| crystal | symmetry | theory | total magnetic moment per atom [μ_B/atom] |
|---|---|---|---|
| BaPtZn | P2₁3, No. 198 | r2SCAN meta-GGA | 0.0 |
| GaSCl | P3m1, No. 156 | r²SCAN+D4 | 0.0 |
| InGaSb2 | I-42d | r²SCAN+rVV10 | 0.0 |
| Ti₅W₂O₁₆ | C2/m, No. 12 | r²SCAN+rVV10 | 0.0 |
| CrVO₃ | R3̄, No. 148 | r²SCAN+U | 0.0 |
| IrCuGa₂ | P4/mmm, No. 123 | r2SCAN meta-GGA | 0.0 |
| Co₂RhPt | P2/m, No. 10 | r2SCAN meta-GGA | 1.4 |
| CdAlO2 | R-3m | r²SCAN+U | 0.0 |
| GeAsSe | Pnna, No. 52 | r²SCAN+rVV10 | 0.0 |
| Cu₁₀Al₁₁SiO₂₃(OH) | Pm, No. 6 | r²SCAN+U+rVV10 | 0.0 |
| Si₉Se₂ | P4̄m2, No. 115 | r²SCAN+rVV10 | 0.0 |
| TiO(SeO4) | P4/n | r²SCAN+U+rVV10 | 0.0 |
| calcite-type scandium orthoborate | - | HSEsol | 0.0 |
| HgBe₄Te₅ | I4̄m2, No. 119 | r²SCAN+rVV10 | 0.0 |
| Sc6Cu16Si7 | Fm-3m | DFT-LDA | 0.0 |
| Pt₃Pb₂Te₂ | R3̄m, No. 166 | r2SCAN meta-GGA | 0.0 |